Crystal & Symmetry & Theory & Remark & Energy of mixing from La2PtCu3 and La2PtAg3 in the Pmm2 structure [meV/atom] \\
\hline
Ag₅CuPt₂La₄ & No. 42 & BEEF-vdW & doubtful: the cell and its end members may not have kept one structure & 16.68 \\
Ag₃Cu₃Pt₂La₄ & No. 42 & r2SCAN & doubtful: the cell and its end members may not have kept one structure & 16.70 \\
AgCu₅Pt₂La₄ & No. 42 & BEEF-vdW & doubtful: the cell and its end members may not have kept one structure & 2.954 \\